Computed values

Formula & Space group & Case & Theory & Work function [eV] \\
\hline
Fe & - & (001)-oriented film, slab thickness of about 13 Å & PBEsol & 4.03 \\
RuRh5 & C2/m & (100) surface, 22.7 Å film & PBE & 4.95 \\